First-principles data

(001) beta-O₂Sb surface, 9.1 Å thick film by revPBE → calculated bandgap energy 0.00 eV; vs measured: bulk O2Sb (phase not stated): optical gap = 2.95 eV (UV spectroscopy)
(110) AlF₆K₂Na surface (#225), 8.6 Å thick film by r²SCAN+D3(BJ)-ATM → calculated bandgap energy 6.32 eV